Compound; Space group; System; Theory; Remark; Result
rock-salt InAs; -; bromine dopant on an arsenic site, 1 of 16 replaced; PET-OMat-S (machine-learned potential); -; substitution energy -1.39 eV
In3Se; R-3m; (10-10) surface, 3.4 Å film; r2SCAN+D3(BJ); doubtful; density of states within about 0.2 eV of the Fermi level 0.327 states/eV per atom
Ga2SeTe2; Cc; -; DFT-HSE06; -; energy of formation -0.51 eV/atom
orthorhombic Ta3W2Mo; Cmmm; neutral Mo_Ta center (next to 2 Mo and 6 W), 36-atom cell, from the pure elements; PET-OMat-S (machine-learned potential); -; defect formation energy 0.05 eV
orthorhombic NiP2 (nickel diphosphide); Pnnm; Co_Ni center, 1 in 8; BLYP; doubtful: it includes the strain energy of another functional's geometry; substitution energy -0.37 eV
Sb2Se3; P21/m; (010) surface, 4.0 Å film; HISS; doubtful: it includes the strain energy of another functional's geometry; surface energy 0.03 J/m2
RhPt3; Pm-3m; (111) surface, 4.5 Å film; PET-MAD-S 1.6 (machine-learned potential); -; surface energy 1.87 J/m2
tetragonal Ti8CN3; P-4m2; S_N center (site 1 of 2), 1 in 6; optPBE-vdW; doubtful: it includes the strain energy of another functional's geometry; substitution energy 2.28 eV